DFT results

| crystal | space group | case | method | mean separation of the defect's sulfur atom from 2 neighbouring oxygen atoms [Å] | total magnetic moment (spin contribution) [Bohr magnetons] |
|---|---|---|---|---|---|
| monoclinic HfO2 | P21/c | Lu on Hf's site next to S on O's site, charge +3, at a 3-fold site of O, C1 symmetry | r²SCAN | 1.590 | 0 |